First-principles data

[GGA-PBE] rhombohedral ordered In0.25Ga0.5Al0.25Sb (#160), (11-20) surface, 8.8 Å film: calculated lowest direct bandgap = 1.040 eV